ωB97X-D3(BJ) predicts that gaseous RuH(N(SiH3)2)(chd)(CO)2 (chd: 1,3-cyclohexadiene) (remark: a species has a lower, rearranged form) has a dipole moment μ of 3.64 D. ωB97X-D3(BJ) gives gaseous Rh(CH3)3 a dipole moment μ of 1.23 D. ωB97X-D3(BJ) gives gaseous Co(EtCp)(HCOO) (remark: a ground state's spin is unsure) a dipole moment μ of 1.07 D. ωB97M-V without VV10//ωB97X-D3(BJ) gives gaseous Pd(MeCp)(allyl) (name: (allyl)(methylcyclopentadienyl)palladium) a μ of 1.16 D. ωB97X-D3(BJ) gives gaseous Ta((CH3)3CN)(N(CH3)2)2(SiCl3) a dipole moment μ of 5.31 D. ωB97X-D3(BJ) gives gaseous NbH(NH2)2Cp2 a dipole moment μ of 1.70 D. ωB97X-D3(BJ) gives gaseous CoHCpBr(CO) (remark: a species has a lower, rearranged form) a dipole moment μ of 5.36 D. ωB97M-V without VV10//ωB97X-D3(BJ) predicts that gaseous NiMe2(cod) (name: (1,5-cyclooctadiene)dimethylnickel) has a μ of 4.39 D. ωB97X-D3(BJ) predicts that gaseous Cu(CH3CH(CH3)O)(acac) (acac: acetylacetonate) has a dipole moment μ of 3.82 D. rev-vdW-DF2 predicts that gaseous Al2(C17H32N3)2(OMe)2(Me)2 (C17H32N3 has SMILES CCN(CC)C(=NC1CCCCC1)[N-]C1CCCCC1) (from the crystal with space group C2/c, 2 formula units per primitive cell) has a dipole moment μ of 0.61 D, a lowest harmonic vibrational frequency of 11 cm-1, an average aluminum–nitrogen bond length of 2.001 Å, an average aluminum–oxygen bond length of 1.898 Å and an average aluminum–carbon bond length of 1.993 Å. rev-vdW-DF2 gives gaseous Mn(C11H25NPTe)2 (C11H25NPTe has SMILES CC(C)[N-]P(=[Te])(C(C)(C)C)C(C)(C)C) (from the crystal with space group P21/c, 4 formula units per primitive cell) (remark: the crystal's bond lengths may be wrong, to judge by measurements) a dipole moment μ of 3.45 D, an average manganese–tellurium bond length of 2.794 Å, an average manganese–nitrogen bond length of 2.042 Å and an average manganese–phosphorus bond length of 2.936 Å. ωB97M-V without VV10//ωB97X-D3(BJ) gives gaseous AlMe2(hmds) (name: (bis(trimethylsilyl)amido)dimethylaluminium) a μ of 0.30 D. ωB97X-D3(BJ) gives gaseous Ta(CH3O)4(SiH3) a dipole moment μ of 2.35 D. rev-vdW-DF2 gives gaseous Gd(C13H32N3Si2)2(C6H16NSi) (C13H32N3Si2 has SMILES CC(C)N=C([N-]C(C)C)N([Si](C)(C)C)[Si](C)(C)C, C6H16NSi has SMILES CC(C)[N-][Si](C)(C)C) (from the crystal with space group P21/c, 4 formula units per primitive cell, hypothetical packing copied from the Ce analogue) a dipole moment μ of 2.72 D and an average gadolinium–nitrogen bond length of 2.365 Å. ωB97X-D3(BJ) predicts that gaseous RhHCpF(CO) has a dipole moment μ of 5.22 D. rev-vdW-DF2 gives gaseous HfC16H40N4Si2, the monomer of Hf2(C8H20N2Si)4 (C8H20N2Si has SMILES CC(C)[N-][Si](C)(C)[N-]C(C)C) (from the crystal with space group P21/c, 4 formula units per primitive cell, hypothetical packing copied from the Zr analogue) a dipole moment μ of 0.21 D.